{"formula": "YGaAlSi (yttrium gallium aluminum silicide)", "sg": "Cmcm", "xc": "r²SCAN", "ρ [g/cc]": 4.70, "energy relative to the most stable decomposition products [meV atom⁻¹]": 74, "atomization energy per atom [eV atom⁻¹]": 4.28, "Fermi-level density of states [per eV per atom]": 0.41}
{"formula": "Bi2O2Se", "sg": "I4/mmm", "xc": "r²SCAN", "ρ [g/cc]": 9.43, "energy relative to the most stable decomposition products [meV atom⁻¹]": -49, "atomization energy per atom [eV atom⁻¹]": 3.60}
{"formula": "TaIrB2 (tantalum iridium boride)", "sg": "P-6m2", "xc": "GGA-PBEsol", "ρ [g/cc]": 14.35, "energy relative to the most stable decomposition products [meV atom⁻¹]": 464, "Fermi-level density of states [per eV per atom]": 0.55}
{"formula": "intermetallic AcPb3", "sg": "R-3m", "xc": "r²SCAN", "ρ [g/cc]": 10.87, "atomization energy per atom [eV atom⁻¹]": 3.48, "Fermi-level density of states [per eV per atom]": 0.53}
{"formula": "Sr7Y2O10 (strontium yttrium oxide)", "sg": "R-3m", "xc": "r2SCAN+rVV10", "ρ [g/cc]": 5.18, "energy relative to the most stable decomposition products [meV atom⁻¹]": 17, "atomization energy per atom [eV atom⁻¹]": 5.94}
{"formula": "LiMg2O2F", "sg": "P-3m1", "xc": "r2SCAN+U", "ρ [g/cc]": 2.97}
{"formula": "ScHf2Ti3CuTe2", "sg": "Amm2", "xc": "r2SCAN+rVV10", "ρ [g/cc]": 8.39, "energy relative to the most stable decomposition products [meV atom⁻¹]": 60, "atomization energy per atom [eV atom⁻¹]": 5.11, "Fermi-level density of states [per eV per atom]": 0.74}
{"formula": "KZn4ScO6 (potassium zinc scandium oxide)", "sg": "R-3m", "xc": "r²SCAN", "ρ [g/cc]": 4.92, "energy relative to the most stable decomposition products [meV atom⁻¹]": 6, "atomization energy per atom [eV atom⁻¹]": 4.41}